According to DFT (LDA), rhombohedral Al₄Ir₂Mn(0001) (R-3m) (20.1 Å thick film) has a magnetic moment of 0.44 μB per atom.
At the DFT-r2SCAN level, tetragonal MgPd₉V₂ (P4/mmm) shows a density of states within about 0.4 eV of the Fermi level of 0.856 states/eV per atom, a spin polarisation near the Fermi level of 36.34 % and a largest spin moment on one atom of 1.500 μB.